Calculated properties

[PBE+D3(BJ)] BiSb3S6 [#160] (remark: doubtful: the gap is so narrow that the bands may be inverted): electron band mass = 0.20 m0
[DFT (PBE)] ScGaN2 [#156], +3.6% shear, axes [11-20] and [0001]: electron band mass = 0.27 m0
[DFT (PBEsol)] GeSi3 [#156], +1.2% (0001) biaxial strain (remark: doubtful: the gap is so narrow that the bands may be inverted): electron band mass = 0.28 m0
[DFT (PBEsol)] SrMgOS [#160], external pressure of 8 GPa: electron band mass = 0.33 m0
[DFT (PBE)] HfTiGe2O8 [#6], under uniaxial strain of +1.6% in the [010] direction (remark: doubtful): electron band mass = 5.17 m0
[DFT (PBE)] Na3BiSbCl9 [#156]: electron band mass = 0.89 m0
[mBJ] MgZn3S3Se [#160], under uniaxial strain of +0.5% in the [1-100] direction: electron band mass = 0.27 m0
[DFT (PBE)] Ca3AsSb [#25], +2% (001) biaxial strain, out-of-plane dimension fixed (remark: doubtful): electron band mass = 0.29 m0
[DFT (PBEsol)] BaSrNBr [#160], +2.4% [0001] uniaxial strain, lateral dimensions fixed: electron band mass = 0.60 m0
[rVV10] Sn2Pb6Se5Te3 [#6] (remark: doubtful: the gap is so narrow that the bands may be inverted): electron band mass = 0.13 m0
[DFT (r2SCAN)] SrC2N2S2 [#15] (remark: doubtful): electron band mass = 1.63 m0
[rev-vdW-DF2] WMo3SeTe7 [#156], +1.5% (0001) biaxial strain, out-of-plane dimension fixed (remark: doubtful: the gap is so narrow that the bands may be inverted): electron band mass = 0.46 m0